Computed values

transition-state theory on r2SCAN+rVV10 gives the reaction SiH3CH3(g) → SiH3* + CH3* (dissociative adsorption) at the two atoms of one dimer (bare Si and bare Si) on otherwise Cl-terminated Si(001)-(2×1) (computational cell spanning 2.36 nm^2) (remark: this method missed its lab check on barriers; a higher saddle may lie on the way) a log10 of the barrier-crossing rate in s⁻¹ per vacant site from the gas phase at 400 °C and 1 Torr of -2.8, a log10 of the barrier-crossing rate in s⁻¹ per vacant site from the gas phase at 600 °C and 1 Torr of -1.7, a log10 of the barrier-crossing rate in s⁻¹ per vacant site from the gas phase at 800 °C and 1 Torr of -1.0, a log10 of the barrier-crossing rate in s⁻¹ per vacant site from the gas phase at 1000 °C and 1 Torr of -0.5, a log10 of the first-order rate constant in s⁻¹ for barrier crossing from the adsorbed state at 400 °C of 2.7 and a log10 of the first-order rate constant in s⁻¹ for barrier crossing from the adsorbed state at 600 °C of 4.8.

transition-state theory on ωB97M-V//r2SCAN+rVV10 gives the reaction Mo(CO)6 → Mo(CO)5* + CO (neutral ligand's displacement) on α-cristobalite SiO2(101) with 4.9 single silanols per nm² (1.63 nm² cell) (remark: not checked against measurements) a log10 r (r in s⁻¹ per free site), from the gas phase at 1 Torr and 100 °C of -9.9, a log10 r (r in s⁻¹ per free site), from the gas phase at 1 Torr and 200 °C of -7.6, a log10 r (r in s⁻¹ per free site), from the gas phase at 1 Torr and 300 °C of -6.1, a log10 r (r in s⁻¹ per free site), from the gas phase at 1 Torr and 400 °C of -5.0, a log₁₀ of the first-order rate constant for reaction from the adsorbed state, in s⁻¹, at 100 °C of -4.9 and a log₁₀ of the first-order rate constant for reaction from the adsorbed state, in s⁻¹, at 200 °C of -1.1.